When an ordered monolayer of the carboxylic acid C13H26O2 (R-COOH → RCOO* + H*, R = dodecyl, H* on a surface anion) on bare (110) surface of RuO$_{2}$ (2-molecule cell, 3.4 molecules/nm²) is calculated with r2SCAN+rVV10 on rev-vdW-DF2 geometries (remark: not checked against measurements; r2SCAN+rVV10's magnetism here may be an artefact; without spin, though the layer may be magnetic), the reaction energy per molecule (from the uncoated surface and the gas, negative if favourable) is -3.46 eV. We ran BEEF-vdW on rev-vdW-DF2 geometries on an ordered monolayer of the silanetriol C6H8O3Si (O-H* + R-Si(OH)3 → O-Si(OH)2R* + H2O, R = phenyl) on hydroxylated wurtzite ZnO(0001), with 5.6 bridging OH per nm² (3.7 molecules per nm², 2 per cell) (remark: not checked against measurements; the polar slab has an unscreened field; the silanes aren't cross-linked; protons moved, so the layer isn't quite the equation's product; includes a rearrangement of the surface) and found that its reaction energy per molecule (from the uncoated surface and the gas, negative if favourable) is -1.44 eV. We ran BEEF-vdW on rev-vdW-DF2 geometries on an ordered monolayer of the thiol C6H5F9S (R-SH → RS* + H*, R = 1H,1H,2H,2H-perfluorohexyl, H* on a surface anion) on clean monoclinic ZrO$_{2}$($\bar{1}$11) (1-molecule cell, 2.25 molecules/nm²) (remark: not checked against measurements) and found that its reaction energy per molecule (from the uncoated surface and the gas, negative if favourable) is -1.47 eV. We ran r2SCAN+rVV10 on rev-vdW-DF2 geometries on an ordered monolayer of the sulfonic acid C12H26O3S (R-SO3H → RSO3* + H*, R = dodecyl, H* on a surface anion) on β-Ga$_{2}$O$_{3}$, clean (010) surface (3-molecule cell, 4.37 molecules/nm²) (remark: not checked against measurements; the uncoated surface has a lower, rebuilt form) and found that its reaction energy per molecule (from the uncoated surface and the gas, negative if favourable) is -3.95 eV. When an ordered monolayer of the alcohol C12H26O (R-OH → RO* + ½ H2, R = dodecyl) on bare (110) surface of RuAl (2-molecule cell, 3.19 molecules/nm²) is calculated with r2SCAN+rVV10 on rev-vdW-DF2 geometries (remark: not checked against measurements; r2SCAN+rVV10's magnetism here may be an artefact), the reaction energy per molecule (from the uncoated surface and the gas, negative if favourable) is -1.97 eV and the work function of the uncoated surface is 4.81 eV. We ran BEEF-vdW on rev-vdW-DF2 geometries on an ordered monolayer of the thiol C6H6S (R-SH → RS* + ½ H2, R = phenyl) on bare (111)-oriented iridium surface (2-molecule cell, 3.93 molecules/nm²) (remark: not checked against measurements; a thicker slab probably binds a little more strongly) and found that its reaction energy per molecule (from the uncoated surface and the gas, negative if favourable) is -1.40 eV. When an ordered monolayer of the phosphonic acid C11H23O3P (R-PO(OH)2 → RPO3H* + ½ H2, R = undec-10-enyl) on bare (110) surface of NiAl (1-molecule cell, 4.33 molecules/nm²) is calculated with rev-vdW-DF2 (remark: not checked against measurements), the reaction energy per molecule (from the uncoated surface and the gas, negative if favourable) is -3.15 eV, the reaction energy per area (from the uncoated surface and the gas, negative if favourable) is -13.6 eV/nm² and the work function of the uncoated surface is 4.95 eV. We ran BEEF-vdW on rev-vdW-DF2 geometries on an ordered monolayer of the thiol C12H10S (R-SH → RS* + ½ H2, R = biphenyl-4-yl) on bare (0001)-oriented cobalt surface (2-molecule cell, 3.81 molecules/nm²) (remark: not checked against measurements) and found that its reaction energy per molecule (from the uncoated surface and the gas, negative if favourable) is -1.70 eV and its work function of the uncoated surface is 5.14 eV. When an ordered monolayer of the phosphonic acid C6H6F9O3P (R-PO(OH)2 → RPO3H* + ½ H2, R = 1H,1H,2H,2H-perfluorohexyl) on bare (111)-oriented rhodium surface (1-molecule cell, 2.68 molecules/nm²) is calculated with BEEF-vdW on rev-vdW-DF2 geometries (remark: not checked against measurements), the reaction energy per molecule (from the uncoated surface and the gas, negative if favourable) is -1.37 eV and the work function of the uncoated surface is 5.36 eV. When an ordered monolayer of the silanetriol C6H8O3Si (O-H* + R-Si(OH)3 → O-Si(OH)2R* + H2O, R = phenyl) on hexagonal 4H-SiC(0001) with one OH per top-layer Si (2-molecule cell, 3.49 molecules/nm²) is calculated with optB88-vdW on rev-vdW-DF2 geometries (remark: not checked against measurements; on the hexagonally stacked one of this polytype's two terraces; the silanes aren't cross-linked), the reaction energy per molecule (from the uncoated surface and the gas, negative if favourable) is -0.81 eV. When an ordered monolayer of the carboxylic acid C12H24O3 (R-COOH → RCOO* + H*, R = 11-hydroxyundecyl, H* on a surface anion) on bare monoclinic HfO2(001) (2.53 molecules per nm², 2 per cell) is calculated with BEEF-vdW on rev-vdW-DF2 geometries (remark: not checked against measurements; the surface may rebuild to a lower form; includes a rearrangement of the surface), the reaction energy per molecule (from the uncoated surface and the gas, negative if favourable) is -2.71 eV. When an ordered monolayer of the phosphonic acid C7H9O3P (R-PO(OH)2 → RPO3H* + ½ H2, R = benzyl) on bare (111)-oriented gold surface (2-molecule cell, 3.92 molecules/nm²) is calculated with r2SCAN+rVV10 on rev-vdW-DF2 geometries (remark: not checked against measurements; without the herringbone reconstruction), the reaction energy per molecule (from the uncoated surface and the gas, negative if favourable) is -0.91 eV and the work function of the uncoated surface is 5.30 eV.